Simulation summary

r²SCAN gives Ge_Si in the vicinity of the SiO2/Si3N4 heterointerface (d = 0.9 Å from interface 2 into a-SiO2, first shell 1 N / 3 O) (remark: one site in one model; shallow levels aren't counted) a stable charge with the Fermi level at the VBM of amorphous Si3N4 of 0.00 e and a stable charge with the Fermi level at the CBM of amorphous Si3N4 of -2 e.